DFT results

Compound & System & Functional & Remark & Core-level Al 2p3/2 binding-energy shift (relative to the substrate's own line) [eV] \\
\hline
fluorinated α-Al2O3(0001), with 5.1 terminal F and 5.1 bridging F per nm² & surface Al atom (bonded to 5 O and F; 3.2 Å below the surface's top heavy atom; one of 14 alike) & HSE06 ΔSCF on r2SCAN+rVV10 geometries & its lab check passed, but had no case like this & -0.14 \\
clean (110) surface of RuAl & surface Al atom (bonded to 6 Ru and 2 Al, and to O of the adsorbate; 0.2 Å above the adsorbate-free surface's top heavy atom) beside reacted AlMe2(OiPr) (split into C4H10AlO (on Al and Ru) and CH3 (on Ru)), adsorbate coverage of 1.00 per nm² & RPBE ΔSCF on r2SCAN+rVV10 geometries & its lab check passed, but had no case like this; other products may be lower & 0.69 \\